Compound & Case & Method & Remark & Result \\
\hline
otherwise H-terminated Si(001)-(2×1) & reaction SiH4(g) → SiH3* + H* (dissociative adsorption; SiH3 goes to the Ge atom and H to the Si atom) at the two atoms of one dimer (bare Si and bare Ge), cell cross-section 2.36 nm² parallel to the surface & transition-state theory on rev-vdW-DF2//r2SCAN+rVV10 & r2SCAN+rVV10 missed its lab check on barriers & log₁₀ of the rate of crossing the barrier from the gas, per free site, in s⁻¹, at p = 1 Torr and T = 400 °C 2.1; log₁₀ of the rate of crossing the barrier from the gas, per free site, in s⁻¹, at p = 1 Torr and T = 600 °C 2.4; log₁₀ of the rate of crossing the barrier from the gas, per free site, in s⁻¹, at p = 1 Torr and T = 800 °C 2.6; log₁₀ of the rate of crossing the barrier from the gas, per free site, in s⁻¹, at p = 1 Torr and T = 1000 °C 2.8; log10(k/s⁻¹) from the adsorbed state at 400 °C 9.4; log10(k/s⁻¹) from the adsorbed state at 600 °C 10.1 \\
(0001) surface of fluorinated α-Al2O3, 10.2 F atoms/nm² & ligand transfer F* + SiCl4 → Cl* + SiFCl3, which hands Cl to a top Al atom (originally bonded to 2 O and 2 F), simulation cell with a 1.37 nm² cross-section parallel to the surface & transition-state theory on rev-vdW-DF2//r2SCAN+rVV10 & r2SCAN+rVV10 missed its lab check on barriers; the starting site has a lower form & log10 of the rate per vacant site in s⁻¹ for barrier crossing from the gas phase, 1 Torr and 150 °C -2.7; log10 of the rate per vacant site in s⁻¹ for barrier crossing from the gas phase, 1 Torr and 250 °C -2.0; log10 of the rate per vacant site in s⁻¹ for barrier crossing from the gas phase, 1 Torr and 350 °C -1.5; log10(k/s⁻¹) from the adsorbed state at 150 °C 6.3; log10(k/s⁻¹) from the adsorbed state at 250 °C 7.4; log10(k/s⁻¹) from the adsorbed state at 350 °C 8.1 \\
(101) face of low cristobalite (SiO2) bearing 4.9 F atoms per nm² & etch step (*O)3SiF + CH3F(g) → (*O)2SiF2 + *OCH3 (CH3F breaking the Si-O back bond), computational cell spanning 1.63 nm² in the surface plane & transition-state theory on rev-vdW-DF2//r2SCAN+rVV10 & r2SCAN+rVV10 missed its lab check on barriers & base-10 logarithm of the reaction rate in s⁻¹ per unoccupied site, starting from the gaseous reactant at 1 Torr and 25 °C -36.3; base-10 logarithm of the reaction rate in s⁻¹ per unoccupied site, starting from the gaseous reactant at 1 Torr and 250 °C -19.6; base-10 logarithm of the reaction rate in s⁻¹ per unoccupied site, starting from the gaseous reactant at 1 Torr and 600 °C -10.4; log10(k/s⁻¹) for barrier crossing from the adsorbed state at 25 °C -30.3; log10(k/s⁻¹) for barrier crossing from the adsorbed state at 250 °C -12.2 \\
chlorine-terminated Si(110) surface & reaction AsH3(g) + Cl* → AsH2* + HCl(g) (exchange with a surface group; the two bonds swap partners) at a surface Si atom, calculated in a cell of 1.25 square nanometers & transition-state theory on HSE06-D3(BJ)//r2SCAN+rVV10 with a ωB97M-V cluster correction & not checked against measurements; includes the strain of a crowded layer & base-10 logarithm of the forward reaction rate (s⁻¹ per vacant site) for the gaseous reactant at 1 Torr and 400 °C -22.5; base-10 logarithm of the forward reaction rate (s⁻¹ per vacant site) for the gaseous reactant at 1 Torr and 600 °C -16.9; base-10 logarithm of the forward reaction rate (s⁻¹ per vacant site) for the gaseous reactant at 1 Torr and 800 °C -13.4; base-10 logarithm of the forward reaction rate (s⁻¹ per vacant site) for the gaseous reactant at 1 Torr and 1000 °C -10.9 \\
clean Ge(001)-(2×1) surface & reaction SiH4(g) → SiH3* + H* (dissociative adsorption) at the two atoms of one dimer (bare Ge and bare Ge), cell cross-section 2.56 nm² parallel to the surface & transition-state theory on rev-vdW-DF2//r2SCAN+rVV10 & r2SCAN+rVV10 missed its lab check on barriers & log₁₀ of the rate of crossing the barrier from the gas, per free site, in s⁻¹, at p = 1 Torr and T = 300 °C -0.6; log₁₀ of the rate of crossing the barrier from the gas, per free site, in s⁻¹, at p = 1 Torr and T = 400 °C 0.0; log₁₀ of the rate of crossing the barrier from the gas, per free site, in s⁻¹, at p = 1 Torr and T = 500 °C 0.4; log10(k/s⁻¹) from the adsorbed state at 300 °C 6.6; log10(k/s⁻¹) from the adsorbed state at 400 °C 7.4; log10(k/s⁻¹) from the adsorbed state at 500 °C 8.0 \\
F-terminated m-HfO2(-111) (18.3 F nm⁻²) & ligand transfer F* + Zn(CH3)2 → CH3* + ZnF(CH3), which hands CH3 to a top Hf atom (originally bonded to 5 F and 3 O), simulation cell with a 1.31 nm² cross-section parallel to the surface & transition-state theory on r2SCAN+rVV10 & this method missed its lab check on barriers; a lower path may exist; the products lie above the transition state; the starting site has a lower form; the surface is metastable, as it has a lower form & log10 of the rate per vacant site in s⁻¹ for barrier crossing from the gas phase, 1 Torr and 150 °C -3.2; log10 of the rate per vacant site in s⁻¹ for barrier crossing from the gas phase, 1 Torr and 250 °C -2.4; log10 of the rate per vacant site in s⁻¹ for barrier crossing from the gas phase, 1 Torr and 350 °C -1.8; log10(k/s⁻¹) from the adsorbed state at 150 °C 2.7; log10(k/s⁻¹) from the adsorbed state at 250 °C 4.4; log10(k/s⁻¹) from the adsorbed state at 350 °C 5.5 \\
otherwise H-terminated Si(001)-(2×1) & reaction Si2H6(g) → SiH3* + SiH3* (dissociative adsorption; SiH3 goes to the As atom and SiH3 to the Si atom) at the two atoms of one dimer (bare Si and bare As), cell cross-section 2.36 nm² parallel to the surface & transition-state theory on HSE06-D3(BJ)//r2SCAN+rVV10 with a ωB97M-V cluster correction & r2SCAN+rVV10 missed its lab check on barriers & log₁₀ of the rate of crossing the barrier from the gas, per free site, in s⁻¹, at p = 1 Torr and T = 400 °C 1.0; log₁₀ of the rate of crossing the barrier from the gas, per free site, in s⁻¹, at p = 1 Torr and T = 600 °C 1.4; log₁₀ of the rate of crossing the barrier from the gas, per free site, in s⁻¹, at p = 1 Torr and T = 800 °C 1.7; log₁₀ of the rate of crossing the barrier from the gas, per free site, in s⁻¹, at p = 1 Torr and T = 1000 °C 2.0; log10(k/s⁻¹) from the adsorbed state at 400 °C 8.2; log10(k/s⁻¹) from the adsorbed state at 600 °C 9.2 \\
OH/H2O-terminated AlN(0001) (3:1 ratio, all topmost Al sites occupied) & etch step *Al + *OH + HBr(g) → *Al-Br + H2O(g) (HBr turning OH into H2O), computational cell spanning 1.00 nm² in the surface plane & transition-state theory on HSE06-D3(BJ)//r2SCAN+rVV10 & not checked against measurements; a higher saddle may lie on the way; other bonds change too; the polar slab has an unscreened field; the products lie above the transition state; the saddle covers only a later part of the step; the saddle may be that of another motion; the surface is metastable, as it has a lower form & base-10 logarithm of the reaction rate in s⁻¹ per unoccupied site, starting from the gaseous reactant at 1 Torr and 600 °C 3.8; log₁₀[k(25 °C)/s⁻¹] for crossing the barrier from the path's starting point 5.9; log₁₀[k(250 °C)/s⁻¹] for crossing the barrier from the path's starting point 8.6; log₁₀[k(600 °C)/s⁻¹] for crossing the barrier from the path's starting point 10.0 \\
H-terminated 4H-SiC(0001) (one H per surface Si atom) & etch step (*C)3SiH + HF(g) → (*C)3SiF + H2(g) (HF replacing H), computational cell spanning 0.98 nm² in the surface plane & transition-state theory on RPBE//r2SCAN+rVV10 & r2SCAN+rVV10 missed its lab check on barriers; on the hexagonally stacked one of this polytype's two terraces & base-10 logarithm of the reaction rate in s⁻¹ per unoccupied site, starting from the gaseous reactant at 1 Torr and 25 °C -25.5; base-10 logarithm of the reaction rate in s⁻¹ per unoccupied site, starting from the gaseous reactant at 1 Torr and 250 °C -13.1; base-10 logarithm of the reaction rate in s⁻¹ per unoccupied site, starting from the gaseous reactant at 1 Torr and 600 °C -6.5 \\
bare (10-10) surface of wurtzite ZnO & etch step CHF3(g) → CHF2 (on 1 O) + F (on 2 Zn) (CHF3 breaking its C-F bond), computational cell spanning 1.34 nm² in the surface plane & transition-state theory on RPBE//r2SCAN+rVV10 & not checked against measurements; a lower path may exist & base-10 logarithm of the reaction rate in s⁻¹ per unoccupied site, starting from the gaseous reactant at 1 Torr and 25 °C -34.2; base-10 logarithm of the reaction rate in s⁻¹ per unoccupied site, starting from the gaseous reactant at 1 Torr and 250 °C -18.6; base-10 logarithm of the reaction rate in s⁻¹ per unoccupied site, starting from the gaseous reactant at 1 Torr and 600 °C -10.1 \\
beta-Si3N4 (0001) surface, 6.0 NH2/nm² + 6.0 NH/nm² & reaction N-H* + GaMe3 → N-GaMe2* + CH4 (first ligand exchange), cell cross-section 1.50 nm² parallel to the surface & transition-state theory on ωB97M-V//r2SCAN+rVV10 with a CCSD(T) cluster correction & r2SCAN+rVV10 missed its lab check on barriers & log₁₀ of the rate of crossing the barrier from the gas, per free site, in s⁻¹, at p = 1 Torr and T = 200 °C -5.7; log₁₀ of the rate of crossing the barrier from the gas, per free site, in s⁻¹, at p = 1 Torr and T = 300 °C -4.8; log₁₀ of the rate of crossing the barrier from the gas, per free site, in s⁻¹, at p = 1 Torr and T = 400 °C -4.2; log10(k/s⁻¹) from the adsorbed state at 100 °C -7.2; log10(k/s⁻¹) from the adsorbed state at 200 °C -3.0; log10(k/s⁻¹) from the adsorbed state at 300 °C -0.3 \\
Cl-covered Si0.75Ge0.25(001)-2×1, strained to the lattice of Si (−1.0%) & reaction SiCl2(g) + Cl* → SiCl3* (insertion in a surface bond) at a surface Si atom, 2.36 nm² cell & transition-state theory on RPBE//r2SCAN+rVV10 & not checked against measurements; one random arrangement of the alloy & log₁₀ of the rate of crossing the barrier from the gas, per free site, in s⁻¹, at p = 1 Torr and T = 400 °C -6.7; log₁₀ of the rate of crossing the barrier from the gas, per free site, in s⁻¹, at p = 1 Torr and T = 600 °C -4.8; log₁₀ of the rate of crossing the barrier from the gas, per free site, in s⁻¹, at p = 1 Torr and T = 800 °C -3.6; log₁₀ of the rate of crossing the barrier from the gas, per free site, in s⁻¹, at p = 1 Torr and T = 1000 °C -2.8 \\